Calculated properties

When an isolated sheet of BiSbTe$_{3}$ (+0.75% in-plane biaxial strain) is calculated with DFT (PBEsol), the ionization potential (IP) is 5.22 eV.
When an isolated sheet of GaTe (-1% in-plane biaxial strain) is calculated with rSCAN, the ionization potential (IP) is 5.62 eV.
When an isolated sheet of Sn$_{2}$GeSe$_{6}$ is calculated with DFT (PBE), the ionization potential (IP) is 5.91 eV.
When an isolated sheet of MoO$_{3}$ (uniaxial ΔL/L$_{0}$ = -1% along the in-plane direction orthogonal to a shortest lattice vector) is calculated with DFT (PBE), the ionization potential (IP) is 8.41 eV.
We ran r2SCAN meta-GGA on a sheet of CdBi2SnS6 (remark: doubtful) and found that its ionization potential (IP) is 6.59 eV.
We ran DFT (PBEsol) on an isolated sheet of BiSbS$_{3}$ (uniaxial ΔL/L$_{0}$ = -0.75% along the in-plane direction orthogonal to a shortest lattice vector) (remark: doubtful) and found that its ionization potential (IP) is 6.02 eV.
When an isolated sheet of Sb$_{2}$S$_{3}$ (+2.4% in-plane biaxial strain) is calculated with revPBE+D3(BJ), the ionization potential (IP) is 5.71 eV.
When an isolated sheet of ZrHf$_{4}$Se$_{10}$ (+4.8% in-plane biaxial strain) is calculated with DFT (PBEsol), the ionization potential (IP) is 5.90 eV.
When an isolated sheet of In$_{2}$SbF is calculated with DFT (PBEsol) (remark: doubtful), the ionization potential (IP) is 4.28 eV.
We ran DFT (PBEsol) on an isolated sheet of BiSbSeTe$_{2}$ (+0.5% in-plane biaxial strain) (remark: doubtful) and found that its ionization potential (IP) is 5.05 eV.
We ran PBE+D4 on a sheet of AlPN2 (+1.6% biaxial strain in its plane) and found that its ionization potential (IP) is 5.79 eV.
When an isolated sheet of In$_{2}$SeS (-1.2% in-plane biaxial strain) is calculated with HSE06 hybrid DFT (remark: doubtful), the ionization potential (IP) is 6.83 eV.
We ran DFT-LDA on an isolated sheet of CoPS$_{4}$ and found that its ionization potential (IP) is 5.65 eV.
We ran r2SCAN+rVV10 on an isolated sheet of GaIn$_{5}$Se$_{6}$ (+3% in-plane biaxial strain) and found that its ionization potential (IP) is 6.07 eV.
When an isolated sheet of TiSSe (fixed MoSSe cell) is calculated with SCAN (remark: doubtful), the ionization potential (IP) is 6.06 eV.
We ran HSE06 hybrid DFT on an isolated sheet of Bi$_{2}$SeS$_{2}$ and found that its ionization potential (IP) is 5.54 eV.
We ran DFT-LDA on an isolated sheet of Mo$_{2}$S$_{3}$Se (remark: doubtful) and found that its ionization potential (IP) is 5.79 eV.
When a sheet of InGaSe2 (+2% biaxial strain in its plane) is calculated with HSE06@PBE, the ionization potential (IP) is 6.20 eV.
We ran HSEsol on an isolated sheet of Ge$_{2}$PBr and found that its ionization potential (IP) is 5.75 eV.
When an isolated sheet of GePH$_{6}$F is calculated with PW91 (remark: doubtful), the ionization potential (IP) is 6.54 eV.
When a sheet of GeSb2S4 is calculated with optB88-vdW (remark: doubtful), the ionization potential (IP) is 5.21 eV.
We ran DFT (PBEsol) on an isolated sheet of SiS$_{2}$ and found that its ionization potential (IP) is 5.52 eV.
When an isolated sheet of InBi$_{2}$SbTe$_{6}$ (+0.5% in-plane biaxial strain) is calculated with PW91 (remark: doubtful), the ionization potential (IP) is 5.34 eV.
When an isolated sheet of SnNBr is calculated with DFT (PBE), the ionization potential (IP) is 6.32 eV.